Within DFT-r2SCAN, the (111) facet of Ge (H-capped slab of thickness 9.8 Å) (remark: doubtful: it includes the strain energy of another functional's geometry) is found to have a surface energy relative to the bulk and H2 molecules of 0.313 J/m².